Simulation summary

CdZnS2 (P3m1), N substituting for S (next to 3 Cd and 1 Zn), 25% N / PBE0 (remark: doubtful) / computed widest gap near the Fermi level: 1.021 eV / net spin moment of the cell: 0.360 μB / largest spin moment on one atom: 0.276 μB
CsAg3S2 (C2/m, monoclinic) / DFT-PBE / computed widest gap near the Fermi level: 0.453 eV / computed gap between filled and empty levels: 0.453 eV
Ge3Si (P63mc), neutral Si-on-Ge antisite (next to 1 Ge and 3 Si), 32-atom cell / PBE0@PBE / computed widest gap near the Fermi level: 1.527 eV / computed gap between filled and empty levels: 1.527 eV
SnSi7C8 (Cm, monoclinic) / PBEsol+D3(BJ) / computed widest gap near the Fermi level: 1.533 eV / computed gap between filled and empty levels: 1.533 eV